compound & case & method & remark & result \\
\hline
layered hexagonal AlN (constrained planar) with 8.33% of the cations replaced by La in complete columns along the c axis & stress-free, Al44La4N48 cell & r2SCAN meta-GGA & not checked against measurements & cell length a 3.428 Å; cell parameter c 4.154 Å \\
bare a-HfO$_{2}$ & reaction MoO2Cl2 → MoO2Cl* + Cl* at a full inhibitor layer of butanethiol (bound by BuSH → C4H9S* + H*; 0.8 per nm²), 1.19 nm² cell & r2SCAN+rVV10 & not checked against measurements; an unconfirmed saddle; one patch of a glass that a learned potential made & saddle-point energy relative to the isolated reactants -1.42 eV; surface reaction barrier starting from the adsorbed state 1.09 eV \\
aqueous reaction H2O2 + H16GeSi9 (SMILES [SiH2]1[SiH]2[SiH2][SiH]3[SiH2][SiH]1[SiH2][GeH]([SiH2]2)[SiH2]3) → H2O + H16GeOSi9 (SMILES [O]1[SiH2][SiH]2[SiH2][SiH]3[SiH2][SiH]([SiH2]2)[SiH2][GeH]1[SiH2]3) & undissociated molecules at 1 mol/L in pure water, no explicit solvent & ωB97M-V/SMD//B3LYP-D4 & checked against only a few measurements & Δ$_{r}$G(25 °C) -394.4 kJ mol⁻¹; electronic energy change of the reaction -408.2 kJ mol⁻¹ \\
bare (001) surface of C54-TiSi$_{2}$ & Si atom (bonded to 4 Cl) of intact adsorbed SiCl4, coverage 0.64 per nm² & r2SCAN on r2SCAN+rVV10 geometries & the thin slab distorts; the surface is metastable, as it has a lower form; at best metastable, as a reacted form is lower & Bader atomic charge q(Si) in the electronic ground state 2.87 e; final-state partial charge on Si from Bader analysis, including the charge of the core hole 1.79 e; core-hole-induced increase in the adsorbate's Bader electron count (overestimates CT) 1.18 \\